Calculated properties

Calculations on rocksalt tin monophosphide in #225 with DFT (r2SCAN) yield a mean atomic volume of 21.4 Å^3/atom.

Calculations on Al₂CS in #122 with DFT (r2SCAN) yield a κ_L along a at 300 K (BTE, r2SCAN) of 62.20 W/m-K, a lattice thermal cond. κ_latt ∥ b (T = 300 K, r2SCAN, Boltzmann eq.) of 62.20 W/m-K, a κ_ph ∥ c (300 K, BTE, r2SCAN) of 69.46 W/m-K, a mean free path above which phonons carry half of the heat at 300 K (Boltzmann transport, r²SCAN) of 129.7 nm, an isotopically pure average lattice thermal conductivity at 300 K (r2SCAN, BTE) of 65.80 W/m-K and a four-phonon contribution to the total scattering rate of heat-carrying phonons at 300 K (BTE, r2SCAN) of 5.3 %.

With DFT (r2SCAN), we obtain for Ag₃CrO₄ in #5 (remark: the magnetic order is undecided) a highest magnetic moment on any atom of 0.76 Bohr magnetons and a spontaneous magnetization of 0.10 T.

Calculations on NaPb2LaSe4 in Imma (temperature: 600, bands: hse06, carriers: holes, doping: 19) with perturbation theory (r²SCAN) yield an electronic dielectric constant supplied to AMSET of 9.8.

With DFT (r2SCAN), we obtain for Al₂F₁₂Sn₃ in #164 a mean atomic volume of 13.6 Å^3/atom.

Calculations on O₆SiTa₃ in #148 with r²SCANh yield a computed electronic band gap of 1.65 eV.

Calculations on SeTe₅ in #15 with DFT (r2SCAN) yield a B_0 of 11 GPa.

Calculations on Cs6CdTl6Pb6 in R-3 with DFT (r2SCAN) yield a B_0 of 14 GPa.